{"formula": "a-Si₂N₂O with NH₂, OH and NH surface densities of 1.7, 3.4 and 3.4 nm⁻²", "case": "reaction NH2* + BuSH → SBu* + NH3 (BuSH = butanethiol), 1.18 nm² cell", "xc": "optB88-vdW//r²SCAN+rVV10", "remark": "not checked against measurements; its edge-sharing tetrahedra may be unusually reactive; one patch of a glass that a learned potential made; the slab has a lower form", "reaction energy between isolated reactants and isolated products [eV]": -0.31}
{"formula": "the reaction Co(tmeda)Cl2* + Si* → Co(tmeda)Cl* + SiCl* on Si-terminated CoSi2(111)", "case": "tmeda: tetramethylethylenediamine", "xc": "RPBE//rev-vdW-DF2", "remark": "this method puts whole depositions too far uphill", "reaction energy with each species adsorbed separately [eV]": -0.86}
{"formula": "cyclo[CCCCHCH](ads) → CCHCHCC(ads) on Ru(10-15)", "xc": "r²SCAN+rVV10//rev-vdW-DF2", "remark": "not checked against measurements", "reaction energy with each species adsorbed separately [eV]": -1.26}
{"formula": "CH₂N* → HCN* + H* on the Ni/Si-terminated NiSi(010) surface (lattice parameters b < a < c)", "xc": "rev-vdW-DF2", "remark": "not checked against measurements", "reaction energy with each species adsorbed separately [eV]": 0.09}
{"formula": "W(110) with 3.5 Cl/nm² on the terrace", "case": "etch step *WCl5 + *Cl → WCl6(g) (the W is an adatom, and takes Cl from the terrace), 1.13 nm² cell", "xc": "rev-vdW-DF2//r²SCAN+rVV10", "remark": "not checked against measurements", "ΔE to the separated products [eV]": 6.92}
{"formula": "a-SiO₂ (4.1 OH/nm²)", "case": "reaction [C4H9O3P]H* + MoOCl4 → [C4H9O3P]MoOCl3* + HCl at a full inhibitor layer of butylphosphonic acid (bound by BuPO3H2 + OH* → PC4H10O3* + H2O; 3.4 per nm²), less one molecule per cell,, 1.45 nm² cell", "xc": "rev-vdW-DF2//r²SCAN+rVV10", "remark": "not checked against measurements; a chelated product may be lower; one patch of a glass that a learned potential made; the slab has a lower form", "reaction energy between isolated reactants and isolated products [eV]": 0.79}
{"formula": "otherwise hydrogen-terminated Ge(001) 2x1 surface", "case": "reaction SnH3* → SnH* + H2(g) (elimination from an adsorbed fragment; the group's H leaves with one of its own H atoms) at the two atoms of one dimer (Ge-SnH3 and Ge-H), 2.56 nm² cell", "xc": "RPBE//r²SCAN+rVV10", "remark": "not checked against measurements; the surface rearranged as it relaxed", "E_rxn to fully separated products [eV]": 0.31, "ΔE_rxn (adsorbed products, before desorption) [eV]": 0.33, "product desorption energy [eV]": -0.02}
{"formula": "elementary step Al(CH₃)₂ClF* → Al(CH₃)₂F* + Cl* at the Al/Ir-terminated (110) surface of IrAl", "xc": "rev-vdW-DF2", "remark": "this method puts whole depositions too far uphill", "reaction energy with each species adsorbed separately [eV]": -0.39}
{"formula": "reaction Mo((CH3)3CN)* + O* → Mo(CH3C(CH2)(CH3)N)* + OH* on Mo(321)", "xc": "r²SCAN+rVV10//rev-vdW-DF2", "remark": "this method puts whole depositions too far uphill", "reaction energy with each species adsorbed separately [eV]": 0.32}
{"formula": "amorphous Si3N4 with 4.3 NH2 and 4.3 NH per nm²", "case": "reaction N-H* + Hf(NMe2)4 → N-Hf(NMe2)3* + HNMe2 (Hf(NMe2)4 = tetrakis(dimethylamido)hafnium) at a full inhibitor layer of butanoic acid (bound by nPrCOOH + NH2* → C4H7O2* + NH3; 4.3 per nm²), less one molecule per cell,, 1.16 nm² cell", "xc": "r²SCAN+rVV10", "remark": "not checked against measurements; its edge-sharing tetrahedra may be unusually reactive; one patch of a glass that a learned potential made; the slab has a lower form", "energy of the adsorbed products relative to the separated reactants [eV]": 1.06}
{"formula": "formation of cyclo[CCCHCHCHCHCHCH]* and H* from cyclo[CCCH₂CHCHCHCHCH]* on the Si termination of IrSi(011) (lattice constants b < a < c)", "xc": "r²SCAN+rVV10//rev-vdW-DF2", "remark": "not checked against measurements", "reaction energy with each species adsorbed separately [eV]": 0.28}
{"formula": "stepped 4H-SiC(000-1) surface with bilayer steps, H-terminated except at the reaction site", "case": "reaction Cl* + H* → HCl(g) (recombinative desorption) at two neighbouring atoms of a step's edge (Si-Cl and Si-H), 2.62 nm² cell", "xc": "rev-vdW-DF2//r²SCAN+rVV10", "remark": "not checked against measurements", "E_rxn to fully separated products [eV]": 4.05}